Simulation summary

## SiGeO4 (No. 20)
RPBE results
calculated energy gap: 3.9 eV

## Bi2Sb2Se3Te3 (No. 12)
HSE06@PBE results
remark: doubtful: the step to a band edge, which was taken from another method's bands, may not hold here
calculated energy gap: 0.0 eV

## Ga2AlP3 (Imm2), (010) surface, 5.8 Å film
PBE+D3(BJ) results
calculated energy gap: 0.5 eV

## (11-20)-oriented Mg4TeSe3 surface (No. 160), 4.3 Å slab
PBE results
calculated energy gap: 2.9 eV